| compound | symmetry | case | theory | ΔH_sol(Si on C site) [eV] | solution energy of Si on the C site at saturation [eV] | Si_C defect relaxation volume ΔV_rel [Å³] |
|---|---|---|---|---|---|---|
| Ti7TaC8 | Fm-3m | dilute Si solute | r2SCAN | 2.36 | 3.02 | 10.5 |